[HISS] ordered Ba0.5Sr1.5Zn (P4mm), (110) slab, film 11.1 angstroms in thickness (remark: doubtful): density of states N(E) averaged over approximately EF ± 0.2 eV = 0.945 states/eV per atom
[r2SCAN+SOC] MgPd7Sb2As2 (C2/m), (001) surface, 15.0 Å film: density of states N(E) averaged over approximately EF ± 0.2 eV = 0.458 states/eV per atom
[r2SCAN+D3(BJ)-ATM] Ag4 In2 Zn1 (C2/m), (100) slab, film 17.4 angstroms in thickness: density of states N(E) averaged over approximately EF ± 0.2 eV = 0.300 states/eV per atom
[vdW-DF3-opt2] Mg3 Sr4 (I4/mmm), (101) slab, film 8.1 angstroms in thickness: density of states N(E) averaged over approximately EF ± 0.2 eV = 1.042 states/eV per atom
[LDA] Ag7 Au2 Ga2 (C2/m), (110) slab, film 13.9 angstroms in thickness: density of states N(E) averaged over approximately EF ± 0.2 eV = 0.326 states/eV per atom
[HSE12s] Mg6 Sr2 Zn3 (P-62m), (10-10) slab, film 22.1 angstroms in thickness (remark: doubtful): density of states N(E) averaged over approximately EF ± 0.2 eV = 0.531 states/eV per atom
[PBEsol] YRhAu2 (I4/mmm), (100) surface, 4.0 Å film (remark: doubtful): density of states N(E) averaged over approximately EF ± 0.2 eV = 0.556 states/eV per atom
[HISS] Z-phase NbCrN, (101) slab, film 11.1 angstroms in thickness: density of states N(E) averaged over approximately EF ± 0.2 eV = 0.306 states/eV per atom
[PBEsol] LaPt4Zn2Al (R-3m), (10-10) surface, 3.7 Å film: density of states N(E) averaged over approximately EF ± 0.2 eV = 0.334 states/eV per atom
[r²SCAN] C2 Ga1 Ge1 Mo4 (P-6m2): density of states N(E) averaged over approximately EF ± 0.2 eV = 0.514 states/eV per atom
[PBEsol] C1 Hf1 N1 Ta1 (P3m1), (11-20) slab, film 7.7 angstroms in thickness: density of states N(E) averaged over approximately EF ± 0.2 eV = 0.543 states/eV per atom
[r²SCAN] In5 Ti2, thin (100)-oriented layer, approximately 10 Å thick, with Ga on the outermost In sites: density of states N(E) averaged over approximately EF ± 0.2 eV = 0.628 states/eV per atom, spin polarization near the Fermi level = 14.27 %, maximum local spin moment = 1.129 μ_B
[mBEEF] Mo1 V1 (Fd-3m), (110) slab, film 10.8 angstroms in thickness: density of states N(E) averaged over approximately EF ± 0.2 eV = 0.975 states/eV per atom
[HSE06] Ga1 Mn1 Ni1 Pd1 (I-4m2): density of states N(E) averaged over approximately EF ± 0.2 eV = 0.269 states/eV per atom, spin polarization near the Fermi level = 4.51 %, maximum local spin moment = 4.187 μ_B
[HSE06] Co1 Ti2 (I4/mcm), (100) slab, film 8.7 angstroms in thickness: density of states N(E) averaged over approximately EF ± 0.2 eV = 0.667 states/eV per atom
[WC+SOC] Hf1 Te1 (P-6m2), (11-20) slab, film 5.5 angstroms in thickness: density of states N(E) averaged over approximately EF ± 0.2 eV = 0.735 states/eV per atom
[HSE06] In1 Mn1 Ti2 (P4/mmm), (110) slab, film 8.5 angstroms in thickness: density of states N(E) averaged over approximately EF ± 0.2 eV = 0.339 states/eV per atom
[r²SCAN] NbRhAs2 (Pnma), (100) surface, 8.5 Å film: density of states N(E) averaged over approximately EF ± 0.2 eV = 0.611 states/eV per atom
[HSEsol] Ag1 Sc4 Zn1 (P4/mmm), (110) slab, film 4.6 angstroms in thickness: density of states N(E) averaged over approximately EF ± 0.2 eV = 0.717 states/eV per atom
[HISS] Cu1 Sr2 (I4/mmm): density of states N(E) averaged over approximately EF ± 0.2 eV = 0.888 states/eV per atom, Fermi velocity averaged over the Fermi surface = 4.432 10⁵ m/s
[HISS] Al6 La2 Pd1 (P-3m1), (10-10) slab, film 21.0 angstroms in thickness: density of states N(E) averaged over approximately EF ± 0.2 eV = 0.447 states/eV per atom
[PBEsol] Ni6 Sc2 Si1, thin (0001)-oriented layer, slab thickness of about 11 Å, indexed in the ordered cell, Ni atoms nearest the surface replaced with Fe: density of states N(E) averaged over approximately EF ± 0.2 eV = 0.873 states/eV per atom, spin polarization near the Fermi level = -46.05 %, maximum local spin moment = 2.117 μ_B
[HISS] Al2 C1 In1 (P6_3/mmc), (10-10) slab, film 5.4 angstroms in thickness: density of states N(E) averaged over approximately EF ± 0.2 eV = 0.237 states/eV per atom
[r²SCAN] Cu2P (Fm-3m), (111) surface, 6.2 Å film: density of states N(E) averaged over approximately EF ± 0.2 eV = 0.811 states/eV per atom